MnWI6 (R-3)
functional: r2SCAN+U+rVV10
energy of formation: -0.34 eV per atom